[PET-MAD-S 1.6 (machine-learned potential)] LaPd₂PtAuAg in Cm: average volume per atom = 19.1 A^3/atom
[r2SCAN meta-GGA] HfZr3Zn2 in P4mm: average volume per atom = 20.2 A^3/atom